{"compound": "SnO2 (P42/mnm) with H on 3.12% of the O sites (1.7×10²¹ cm⁻³)", "system": "periodic array of neutral dopants, at the undoped r2SCAN lattice, no spin-orbit coupling", "method": "DFT-r2SCAN", "remark": "not checked against measurements", "fraction of spectral weight remaining in the unfolded band at the Fermi surface (FS) [%]": 68, "projection of the band onto H atoms at the Fermi surface [%]": 0.8, "percentage contribution of the replaced atom to the undoped band at the Fermi level [%]": 1.5}
{"compound": "Li/Ga co-doped zinc-blende ZnO (8.33% Li and 8.33% Ga, as fractions of cation sites)", "system": "zero stress, one Zn40Li4Ga4O48 special quasirandom structure (SQS)", "method": "r²SCAN+rVV10", "remark": "not checked against measurements", "lattice constant a [Å]": 4.519}
{"compound": "[Cu(CH3O3S)(H2O)3] in water", "system": "roughly tetrahedral, singlet, ligand bound by 1 sulfuryl O; ligand, in any protonation state: methanesulfonate", "method": "ωB97M-V/SMD//B3LYP-D4 with no outer waters", "IAO-derived charge on the copper atom [e]": 0.74, "intrinsic atomic orbital charge on the methanesulfonate ligand [e]": -0.82, "mean q_IAO per H₂O ligand [e]": 0.03, "intrinsic atomic orbital (IAO) charge of the most positive hydrogen [e]": 0.435}
{"compound": "Ni-rich APB on (1 0 0) with R = 1/2[1 -1 1] in CsCl-type NiAl", "method": "RPBE", "remark": "not checked against measurements", "antiphase boundary (APB) energy in equilibrium with elemental Al [J m⁻²]": 2.299}
{"compound": "loss of one F atom from adsorbed MoOF to the Mo(111) surface, leaving MoO* and F*", "method": "rev-vdW-DF2", "remark": "this method missed its lab check", "forward activation barrier from the adsorbed reactant [eV]": 0.42}
{"compound": "m-zirconium(IV) oxide", "system": "V_{O}–C_{O} complex, charge +1, spin 1/2, on the O site with 4 Zr at a mean 2.21 Å and the O site with 3 Zr at a mean 2.09 Å, about C1 symmetry, nucleus: Zr with 6 O at 2.06 to 2.32 Å and 1 C at 2.39 Å, 2.39 Å from the atom with the most spin", "method": "PBEsol on HSE06 geometries", "remark": "this charge is never the stable one", "spin density integrated over the atom's Voronoi cell [electrons]": 0.028}
{"compound": "β-Si3N4(0001) surface without terminating groups", "system": "etch step *Si + *NH2 + HCl(g) → *Si-Cl + NH3(g) (HCl turning NH2 into NH3; once the site has reacted with 2 HCl), 1.50 nm² slab model", "method": "rev-vdW-DF2//r²SCAN+rVV10", "remark": "not checked against measurements; the surface is metastable, as it has a lower form", "barrier height ΔE‡ above the adsorbed pre-reaction complex [eV]": 0.53, "saddle-point energy relative to the separated-reactant asymptote [eV]": -0.13, "reverse activation energy relative to the adsorbed products [eV]": 1.97, "overall barrier height (greatest energy of any state above any preceding one, desorption steps included) [eV]": 1.92}
{"compound": "InGaZnO4 in a low-density amorphous state at 4.75 g/cm³", "system": "In atom (bonded to 5 O; 2.91 Å from the defect) at interstitial H (charge -1; as H on metal; nearest metals Ga at 1.6 Å, In at 2.9 Å, Zn at 2.9 Å, In at 3.1 Å and Zn at 3.1 Å)", "method": "LAK on r²SCAN geometries", "remark": "such values missed their lab check, which had only other elements; a learned potential made the glass; the structure isn't a minimum in HSE06; usually not the lowest form at this charge; includes a lasting rearrangement of the glass", "¹¹⁵In C_Q [MHz]": 278}
{"compound": "dissociation of adsorbed RuOF into adsorbed RuO and F on B-precovered Ru(0001) (23.6 B atoms per nm²)", "system": "lateral cell area: 1.02 nm²", "method": "harmonic transition-state theory on RPBE//rev-vdW-DF2", "remark": "a pose with a barely broken bond is lower; an adsorbed state may be short-lived; the layer has a lower arrangement that the search missed; the surface itself rearranges; the search may have missed a lower arrangement of the layer; only an estimate, as no saddle converged", "log10 k_fwd (s⁻¹) at 200 °C": 12.0, "log10 k_fwd (s⁻¹) at 300 °C": 12.2, "log10 k_fwd (s⁻¹) at 400 °C": 12.2}
{"compound": "hydrogenated amorphous silicon carbonitride (SiCN:H) with 39% H (modelled as Si36N22C28H54)", "system": "reaction Si-H + H2S → Si-SH + H2 of one molecule with one Si-H bond, at one 1.49 Å bond picked for a low transition state, with the attacked Si bonded to 1 H, 2 N and 1 C, and the leaving H to 1 Si", "method": "r²SCAN+rVV10", "remark": "the glass is a bond-switching model; other bonds change too", "ZPE correction to the barrier measured from the separated reactants (free gas and empty glass) [eV]": 0.00}
{"compound": "H-free a-SiO_xC_y with 9 at.% C (cell composition Si42C10O64)", "system": "one CO2 molecule", "method": "rev-vdW-DF2 on r²SCAN+rVV10 geometries", "remark": "not checked against measurements; the glass is a bond-switching model; for the intact gas, which may also react with the glass; in some cells one of the path's saddles is unconfirmed, so the barrier may be too low", "median of ETS − E_gas for permeation over 5 cells (TS: highest point of the easiest path through the glass, gas: free-gas reference state) [eV]": 0.55, "median migration energy Em of 5 model cells (deepest site to the peak of the lowest-barrier path across the glass) [eV]": 1.01}
{"compound": "aqueous species Zn(C2H7NO)2(H2O)2²⁺", "system": "octahedral, singlet, ligand bound by 2 alcohol OH and 2 amine N, protonated at coordinated alcohol O ×2; ligand, in any protonation state: ethanolamine", "method": "B3LYP-D4/C-PCM with 12 explicit outer waters", "⟨r(Zn–N_amine)⟩ [Å]": 2.106, "mean bond length from Zn to the ligand's alcohol OH [Å]": 2.284, "d_avg(Zn–OH₂) [Å]": 2.156, "no. of H-bonds donated to outer H₂O": 7, "number of H-bonds accepted from outer-shell waters": 4}
{"compound": "beta-gallium sesquioxide", "space_group": "#12", "system": "V_{Ga}–F_{O} complex, charge -1, spin 1/2, on the Ga site with 4 O at a mean 1.84 Å and the O site with 3 Ga at a mean 1.91 Å, about Cs symmetry, nucleus: Ga with 6 O at 1.91 to 2.09 Å, 1.97 Å from the atom with the most spin, mean of 2 alike", "method": "r²SCAN on HSE06 geometries", "⁶⁹Ga quadrupole coupling constant [MHz]": 11.1, "spin density integrated over the atom's Voronoi cell [electrons]": -0.007}
{"compound": "single O-for-Ni substitution 1.6 Å under the mixed Ni–Si termination of NiSi(010)", "system": "off-site relaxation of O, indices for a cell with b < a < c", "method": "rev-vdW-DF2", "remark": "this method missed its lab check on pure metals", "E_sub (O vs. H2O(g) − H2(g), Ni vs. FM solid Ni) [eV]": 0.17, "energy of the impurity at this site relative to the same kind of site 5.0 Å deep (negative means more stable here) [eV]": -2.00}
{"compound": "Ge (germanium)", "system": "Fe_{Ge}, total magnetic moment 2 μB for q = 0 and 3 μB for q = -1, metastable configuration at q = -1", "method": "HISS", "remark": "the spin is unsure; may be a broken-symmetry spin state; other motions may carry the capture; the carrier changes its orbital on the way; such barriers missed their lab check, and real ones can be far lower", "Marcus barrier for valence-band hole capture by the -1 charge state [eV]": 0.10}
{"compound": "the gas-phase dissociative electron attachment e⁻ + WClBr4 → WBr4⁻ + Cl", "method": "ωB97M-V//ωB97X-D3(BJ)", "remark": "not checked against measurements; far from the other functionals", "thermochemical reaction threshold ΔE(0 K) [eV]": 0.07}